First-principles data

optB86b-vdW on r2SCAN geometries run on VN in P6̄m2, No. 187, Rh-on-vanadium substitution (remark: not checked against measurements) finished: solution energy of Rh relative to bulk Rh and bulk V = 4.52 eV
G0W0@ωB97X-D3(BJ)//ωB97X-D3(BJ) run on gaseous PH(CF3), name: hydrido(trifluoromethyl)phosphorus (remark: not checked against measurements) finished: binding energy of the occupied level numbered 7 from the HOMO, degenerate sets counted once = 17.0 eV, binding energy of the occupied level numbered 8 from the HOMO, degenerate sets counted once = 18.0 eV, binding energy of the occupied level numbered 9 from the HOMO, degenerate sets counted once = 18.4 eV, binding energy of the occupied level numbered 10 from the HOMO, degenerate sets counted once = 20.3 eV, binding energy of the occupied level numbered 11 from the HOMO, degenerate sets counted once = 21.4 eV, binding energy of the occupied level numbered 12 from the HOMO, degenerate sets counted once = 21.9 eV
ωB97M-V/SMD//B3LYP-D4 run on transition state 2 of the aqueous-phase AlCl₂(H₂O)-NH₂ + HBr reaction (Al–N scission, cluster model of AlN), 3 further explicit waters, etchant at 1 mol/L, its parts already together, a path on which the metal first binds the new group; at this point: Al-N breaks and H transfer finished: Al–N(leaving group) Wiberg bond index = 0.11, IAO partial charge of the central Al = 1.03 e, charge of the departing N atom in the intrinsic atomic orbital basis = -0.83 e
r2SCAN+rVV10 run on pristine Ru(0001) slab, band of the umbrella of CH3 bonded to N (mixed with the antisymmetric deformation of CH3 bonded to N; 2 modes per cell) at the reacting site before the step NMe2* → MeN=CH2* + H* (earlier: NMe2 is adsorbed alone), cell area 1.0 nm² (remark: not checked against measurements) finished: IIR per cell (E ⊥ surface) = 3.1 km/mol
HISS run on As dangling bond (backed by two Ga and one As) with added NH2 near the interface of Al2O3 on As-terminated GaAs(001), 1.2 Å deep in GaAs, measured from interface 2, its As-terminated (001) bottom face adjoining Al₂O₃ (remark: one site in one model; the site was built around H, so may be tight; a lower structure may be missing; the passivant also bonds to other atoms; not checked against measurements) finished: ΔE_rxn for passivation against N₂ and H₂ molecules at a mid-gap EF of GaAs (negative exothermic) = -0.45 eV, passivation energy using NH₃, liberating 1/2 H₂, negative when exothermic, with EF at gap centre of GaAs = 0.78 eV
r²SCAN run on ZnO (P63mc) with Lu on 1.39% of the Zn sites (5.9×10²⁰ cm⁻³), periodic array of neutral dopants, at the undoped r2SCAN lattice (remark: not checked against measurements) finished: mean linear strain ε_lin if the fixed-cell constraint were released = 0.204 %, Δc/c upon cell relaxation = 0.099 %, in-plane lattice strain (⊥ c) on relaxing the cell = 0.257 %, Δa/a per unit doping concentration = 3.47 Å^3, calculated bandgap shift caused solely by the dopants' lattice strain = -0.007 eV
r2SCAN ΔSCF on HSE06+D3(BJ) geometries run on amorphous HfO2 on monolayer WSe2, Hf atom (bonded to 5 O at 2.00 to 2.11 Å; 2.0 Å from the defect's centre; 6.2 Å into the amorphous HfO2 from the interface) at an O vacancy (charge 0; 6.4 Å into the amorphous HfO2 from the interface) in a stack (remark: atoms' shifts narrowly missed their lab check; one small model of the interface; the frozen core made Hf's shifts 21% too large in test molecules) finished: Hf 4f core-level shift (CLS) referenced to the same atom in the defect-free cell = -0.44 eV
r2SCAN on HSE06 geometries run on wurtzite GaN in P63mc, Ge on Ga's site next to interstitial F, charge +1, spin 1/2, about C1 symmetry, nucleus: Ge with 4 N at 1.89 to 1.91 Å, part of the defect, 4.11 Å from the atom with the most spin (remark: this charge is never the stable one; the isotropic part lacks core polarization) finished: isotropic ⁷³Ge hyperfine constant = 0.18 MHz, ⁷³Ge dipolar hyperfine constant T (A∥ = a_iso + 2T) = -0.06 MHz
RPBE on rescaled r2SCAN geometries run on Rh in Fm3̄m, No. 225, freestanding (110) thin film (t = 1.21 nm), 9 atomic layers thick, top surface covered by an ordered hydrogen overlayer at 9.8 atoms nm⁻² (remark: not checked against measurements) finished: surface binding energy per adsorbed H atom with respect to ½ H₂ (negative if favourable, not ZPE-corrected) = -0.34 eV
r²SCAN run on CuAl₂ in I4/mcm, No. 140, Mn-on-Cu substitution, theta-phase crystal structure, 96 atomic sites per supercell (remark: not checked against measurements) finished: stabilization energy relative to Mn occupying Al's site, at the Al-rich limit = 0.20 eV
r²SCAN run on Al₂Sc in Fd3̄m, No. 227, freestanding (100) thin film (t = 1.07 nm), 11-layer slab, Al-terminated on both sides (remark: this method missed its lab check on elements' work functions) finished: work function = 4.30 eV
ωB97M-V//ωB97X-D3(BJ) run on gas-phase dissociation Bi(NMe2)3⁺ → Bi(NMe2)2 + NMe2⁺ (rearranged) (remark: not checked against measurements) finished: fragmentation energy at 0 K = 0.79 eV